Calculated properties

rMS-RPBEl predicts that Ti$_{2}$SiMoC$_{4}$ in No. 156 has an electronic density of states near the Fermi level (within about 0.4 eV) of 0.374 states/eV per atom.

TM gives Os$_{3}$O$_{6}$Br$_{5}$Cl in No. 42 (+2% uniaxial strain along [100]) an electronic density of states near the Fermi level (within about 0.4 eV) of 0.678 states/eV per atom.

DFT (PBEsol) gives Mo$_{13}$Cu$_{3}$ in No. 38 (on the lattice of Ti3Mo13) an electronic density of states near the Fermi level (within about 0.4 eV) of 0.848 states/eV per atom.

r2SCAN meta-GGA predicts that Ti$_{5}$P$_{6}$ in No. 65 has an electronic density of states near the Fermi level (within about 0.4 eV) of 0.537 states/eV per atom.

DFT (PBEsol) predicts that SnAlFe$_{14}$ in No. 65 has an electronic density of states near the Fermi level (within about 0.4 eV) of 0.948 states/eV per atom, a spin polarization near E$_{F}$ of -1.84 % and a maximum local spin moment of 2.378 μB.

DFT (PBEsol) gives Pt$_{5}$Ti$_{3}$ in No. 10 an electronic density of states near the Fermi level (within about 0.4 eV) of 0.907 states/eV per atom and a maximum local spin moment of 0.393 μB.

LAK predicts that NiPtSi$_{2}$ in No. 6 has an electronic density of states near the Fermi level (within about 0.4 eV) of 0.271 states/eV per atom.

DFT (PBEsol) gives NiFe$_{2}$B in No. 82 (+0.5% uniaxial strain along [001]) an electronic density of states near the Fermi level (within about 0.4 eV) of 0.933 states/eV per atom, a spin polarization near E$_{F}$ of -17.43 %, a maximum local spin moment of 1.869 μB, a strain energy E$_{s}$ of 0.280 meV atom⁻¹ and a stress along the uniaxial loading direction (positive for tension) of 1.759 GPa.